Calculated properties

Formula; Symmetry; Case; Functional; Remark; Result
Ga2Al3BAs6; Cm; +1.2% biaxial strain in the (010) plane; EV93; -; calculated band gap 0.74 eV
Zr3Ru2Pt; P4/mmm; +3% (001) biaxial strain; DFT (LDA); -; electronic density of states near the Fermi level (within about 0.2 eV) 0.926 states/eV per atom
Ga4In4P5As3; Pmm2; -; DFT-PBEsol; -; V/N 23.6 Å^3/atom
D024 TiPt3; -; +0.5% (10-10) biaxial strain; mBEEF; -; electronic density of states near the Fermi level (within about 0.4 eV) 0.497 states/eV per atom
Fe3Cu; Fm-3m; -; DFT-r2SCAN; doubtful: it includes the strain energy of another functional's geometry; E_form 0.16 eV atom⁻¹
PtPd3P; C2/m; +2% biaxial strain in the (001) plane, other dimensions held; DFT-r2SCAN; -; "mean nearest-neighbor separation 2.383 Å; shortest Pt–neighbor distance in the first coordination shell 2.381 Å; distance from Pt to its farthest first-shell neighbor 2.438 Å"
tantalum dioxide; I4_1/a; strained +4.5% in shear between [110] and [001]; DFT-HSE06; -; "mean nearest-neighbor separation 1.974 Å; shortest Ta–neighbor distance in the first coordination shell 1.946 Å; distance from Ta to its farthest first-shell neighbor 2.164 Å"
Na2PtC6N6; P-31m; +1.5% biaxial strain in the (0001) plane; DFT-HSE06; -; calculated band gap 7.27 eV
Cs4Au2SbP; Amm2; -; DFT-r2SCAN; -; average electron effective mass 0.47 mₑ
Pb5CdSeTe5; P3m1; -; PET-OMAD-S (machine-learned potential); -; E_form -0.37 eV atom⁻¹
Sc3AsS3; Cm; -; DFT-HSE06; -; "ρ 2.480 g/cm3; mean nearest-neighbor separation 2.429 Å; a-axis length 13.76 Å; lattice parameter b 4.158 Å; unit-cell parameter c 7.248 Å; angle between the a and c axes of the conventional cell 98.89 degrees"
NaBrF2; R-3m; -; DFT-r2SCAN; -; average electron effective mass 0.83 mₑ
TaNb4W5; P4/mmm; -; PET-MAD-S 1.6 (machine-learned potential); without LO-TO splitting; highest-frequency Γ mode without LO–TO splitting 226 1/cm
CHN; I4mm; -; HSE06+D3(BJ); -; calculated smallest direct gap 8.562 eV
Hg2CaGe; Fm-3m; -; DFT-PBEsol; -; wavenumber of the lowest-lying optical phonon at the Brillouin zone centre (negative if imaginary) 70.41 1/cm
C5H9I4Hg2NO2; P1; -; SevenNet-0+D3(BJ) (machine-learned potential); -; V/N 16.8 Å^3/atom